PbBi2O6 in P42/mnm by DFT-HSE06 -> computed Eg^SOC 0.00 eV [measured: PbBi2O6 (phase not stated): optical gap = 1.92 eV (diffuse reflectance)]
Gd3Co4Sn13 in Pm-3n by DFT-r2SCAN -> computed Eg^SOC 0.00 eV